Q: What does r2SCAN+rVV10 give for SrCaSi (100) (Pnma) on Al2O3 (01-12) (R-3c), lattice match 2?
A: The work of separation is 1.06 J/m², the shortest distance across is 2.33 Å and the interface dipole is -1.05 eV.

Task: estimate the r²SCAN result for a film of OsTi on amorphous Al2O3 (remark: a learned potential made the glass; this method failed a lab check: effective work function on HfO₂).
Answer: effective work function 3.88 eV

Task: estimate the r2SCAN+rVV10 with HSE06 band edges result for Fm-3m NiSi2(110) on F-43m GaN(110) (remark: this method failed a lab check: a barrier's change between two metals on one substrate).
Answer: electron barrier 0.607 eV and hole barrier 2.40 eV

Task: estimate the r2SCAN+rVV10 with HSE06 band edges result for HfS2 (0001) (P-3m1) with a MoB2 (01-12) (R-3m) overlayer (remark: this method failed a lab check: a barrier's change between two metals on one substrate).
Answer: electron barrier 0.247 eV and hole barrier 1.60 eV